Calculated properties

At the r2SCAN level, Li₂Cu₂TiS₄ (No. 121) shows a hole mass (in the ab plane) of 0.72 m_e.